Calculated properties

At the PBE level, NiV2S4 (C2/m) shows a net moment of 0.00 μB per atom.
At the PBE level, NdZnSbO (P4/nmm) shows a volume of 21.2 Å³ per atom.
At the r2SCAN level, Sr4FeAlO8 (P4/mmm) shows a net moment of 0.30 μB per atom.
At the HSE06 level, half-Heusler LiMgAs shows a calculated least direct gap of 2.55 eV.
According to GW (G0W0 from r²SCAN), Bi2S11 (Pmn2_1) (start: r²SCAN) has a calculated band gap of 2.54 eV.
At the r²SCAN+U level, NaMnFeF7 (Cc) shows an energy of formation of -2.77 eV per atom.
At the r2SCAN level, Na2AuH3 (R-3m) shows a net moment of 0.00 μB per atom.
At the r²SCAN+U level, LiMgNiTeO6 (P1) shows a density of 5.09 g/cm³ and an energy above competing phases of 13 meV/atom.
According to r2SCAN, VCo2B4 (Immm) has a shear modulus of 212 GPa and a Young's modulus of 518 GPa.
At the r2SCAN level, BaBe2P2 (I4/mmm) shows a net moment of 0.00 μB per atom.
According to PBE, full-Heusler LiIrGa2 has a net moment of 0.00 μB per atom.
At the PBE level, PtB (P6_3/mmc) shows a calculated band gap of 0.00 eV.
According to PBE, Sc2TiFe3Si3 (Ima2) has a volume of 14.1 Å³ per atom.
According to r2SCAN, HfZr2Ir3Sb3 (P3m1) has a volume of 21.0 Å³ per atom.
At the PBE level, CsTaS3 (Cmc2_1) shows a volume of 30.0 Å³ per atom.
According to r²SCAN+U, Ba4MnTaO8 (Cmmm) has a density of 6.82 g/cm³ and an energy above competing phases of -31 meV/atom.